Calculated properties

a mean-field microkinetic model on rev-vdW-DF2 (worse than guessing on published processes) gives thermal ALD Rh on Rh(111), pulse sequence [RhCl(PF3)2]2 → CH3OH (doses: 10 Pa for 2 s then 100 Pa for 10 s, with 5 s purges) (remark: this model missed its lab check; by-products leave only because the model's crowding weakens their binding; unlimited, CVD-like growth from an endless supply of gas, with solid Rh2P favoured) a net Rh growth per cycle at 400 °C of 0.86 atoms/nm².